Crystal, Symmetry, Case, Theory, Remark, Result
rutile TiO2 supercell (16 formula units) with 1 Mg and 2 Sb substituting for Ti atoms, -, "lowest arrangement found, stress-free, space group Fmm2, the ideal rutile cell's axes a ≤ b", DFT-LDA, not checked against measurements; the rutile cell can't hold a distortion that may lower it, lattice constant a 4.574 Å; lattice constant b 4.574 Å; lattice constant c 2.949 Å; volume per formula unit 30.85 Å³; largest deviation of a cell angle from 90° 0.1 degrees
C-substituted perovskite BaTiO3 (1 C on Ti sites per 8 formula units), -, "stress-free, space group R3m, pseudocubic axes a ≤ b ≤ c", DFT-LDA, not checked against measurements; functionals give different forms of the perovskite cell, lattice constant a 3.961 Å; lattice constant b 3.961 Å; lattice constant c 3.961 Å; volume per formula unit 62.12 Å³; mean bond angle at the anions that join octahedra 169.0 degrees; largest deviation of a cell angle from 90° 0.6 degrees
perovskite SrZrO3 with 1 Zn for Zr and 2 Nb for Zr in 8 formula units, -, "lowest arrangement found, stress-free, space group P-1, pseudocubic axes a ≤ b ≤ c", DFT-LDA, not checked against measurements, lattice constant a 4.011 Å; lattice constant b 4.016 Å; lattice constant c 4.026 Å; volume per formula unit 64.84 Å³; mean bond angle at the anions that join octahedra 156.3 degrees; largest deviation of a cell angle from 90° 0.4 degrees
layered hexagonal (held flat) Zn0.67Mg0.33O with Ga on 8.33% of the cation sites and compensating vacancies on 4.17% of the cation sites, -, "stress-free, one quasi-random Zn26Mg16Ga4O48 cell", r²SCAN+rVV10, not checked against measurements, lattice constant a 3.425 Å; lattice constant c 4.331 Å
"layered hexagonal (held flat) AlN with Mg on 12.5% of the cation sites and Zr on 12.5% of the cation sites, with the dopants filling whole columns along c", -, "stress-free, Al36Mg6Zr6N48 cell", DFT (PBEsol), not checked against measurements, lattice constant a 3.378 Å; lattice constant c 4.308 Å
zinc blende Al0.75Sc0.25N with Hf on 2.08% of the cation sites and C on 2.08% of the anion sites, -, "stress-free, one quasi-random Al35Sc12HfCN47 cell", DFT (PBEsol), not checked against measurements, lattice constant a 4.510 Å
layered hexagonal (held flat) AlN with Zn on 16.7% of the cation sites and Hf on 16.7% of the cation sites, -, "clamped to the wurtzite phase's (0001) plane at -2% biaxial strain, one quasi-random Al32Zn8Hf8N48 cell", r²SCAN+rVV10, not checked against measurements, lattice constant a 3.149 Å; lattice constant c 4.769 Å
Mg-substituted rocksalt SrO (1 Mg_Sr per 16-f.u. cell), -, "stress-free, space group R3m, pseudocubic axes a ≤ b ≤ c", r²SCAN+rVV10, not checked against measurements, lattice constant a 5.110 Å; lattice constant b 5.110 Å; lattice constant c 5.110 Å; volume per formula unit 33.35 Å³; largest deviation of a cell angle from 90° 0.1 degrees
BaTiO3-based perovskite alloy with 1 Sc on the Ti sublattice and 1 F on the O sublattice per 8 formula units, -, "lowest arrangement found, stress-free, space group Cm, pseudocubic axes a ≤ b ≤ c", DFT (PBEsol), not checked against measurements, lattice constant a 3.992 Å; lattice constant b 3.992 Å; lattice constant c 4.054 Å; volume per formula unit 64.60 Å³; mean bond angle at the anions that join octahedra 172.9 degrees; largest deviation of a cell angle from 90° 0.2 degrees
rock salt AlN with Be on 4.17% of the cation sites and Si on 4.17% of the cation sites, -, "stress-free, one quasi-random Al44Be2Si2N48 cell", DFT (PBEsol), not checked against measurements, lattice constant a 4.032 Å
polar orthorhombic (Pca21) ZrO2 with Ge on 6.25% of the cation sites and Ce on 6.25% of the cation sites, -, "stress-free, one quasi-random Zr28Ge2Ce2O64 cell", HSE06 hybrid DFT, not checked against measurements; the polar phase is strongly distorted, lattice constant a 5.320 Å; lattice constant b 5.073 Å; lattice constant c 5.088 Å
InN, P63mc, wurtzite structure, RPBE, -, lattice constant a 3.610 Å; lattice constant c 5.835 Å
"zb-AlN:Sr,Ge with Sr on 8.33% and Ge on 8.33% of cation sites", -, "stress-free, one quasi-random Al40Sr4Ge4N48 cell", r2SCAN meta-GGA, not checked against measurements, lattice constant a 4.469 Å
"Mg/W co-substituted GaN in the layered hexagonal phase, kept flat, with cation-site fractions of 37.5% and 12.5%, respectively", -, "stress-free, one quasi-random Ga24Mg18W6N48 cell", DFT (PBEsol), not checked against measurements; an electronic state is unsure, lattice constant a 3.450 Å; lattice constant c 4.517 Å
"Mg/W co-substituted Pca2₁ ZrO2 (Mg on 6.25% of cation sites, W on 6.25% of cation sites)", -, "stress-free, one quasi-random Zr28Mg2W2O64 cell", r2SCAN meta-GGA, not checked against measurements, lattice constant a 5.280 Å; lattice constant b 5.047 Å; lattice constant c 5.083 Å
layered hexagonal (held flat) AlN with Si on 6.25% of the cation sites and compensating vacancies on 2.08% of the cation sites, -, "clamped to the wurtzite phase's (0001) plane at +1% biaxial strain, one quasi-random Al44Si3N48 cell", r2SCAN meta-GGA, not checked against measurements, lattice constant a 3.129 Å; lattice constant c 4.374 Å